Computed values

1. Cp adsorbed on Ni/Si-terminated NiSi(111) precovered with 10.4 O per nm², 1.16 nm² cell: rev-vdW-DF2 (remark: the layer has a lower arrangement that the search missed; the search may have missed a lower arrangement of the layer; may include a further rebuilding of the surface) net charge of the adsorbed species by Bader analysis -1.55 e, adsorption-induced work function shift Δφ -0.49 eV, harmonic ν_max of the adsorbate 3114 cm⁻¹